the reaction MoO2* → MoO* + O* on Mo(110) | harmonic transition-state theory on r2SCAN+rVV10//rev-vdW-DF2 (remark: the same calculation in rev-vdW-DF2 missed its lab check on barriers; the saddle has no imaginary mode on a rigid slab; an earlier saddle may be higher) | log10 k_fwd (s⁻¹) at 200 °C: 10.8 | log10 k_fwd (s⁻¹) at 300 °C: 11.1 | log10 k_fwd (s⁻¹) at 400 °C: 11.3 | log10 of the reverse rate coefficient in s⁻¹ per surface site at 300 °C, for unit coverages of the reacting species: 10.8